Simulation summary

| compound | case | theory | remark | parent bulk phase energy with the monoclinic (P21/c) bulk set to zero [meV per cation] |
|---|---|---|---|---|
| a free-standing (111) film of 8 cation layers cut from cubic (Fm-3m) HfO2 | bare, held to its symmetry | r²SCAN+rVV10 | not checked against measurements | 203.1 |
| a free-standing (100) film of 5 cation layers cut from non-polar orthorhombic (Pbcn) ZrO2 | indexed on a 5.0 × 5.6 × 5.2 Å cell, bare | PBEsol on r²SCAN+rVV10 geometries | not checked against measurements | 159.5 |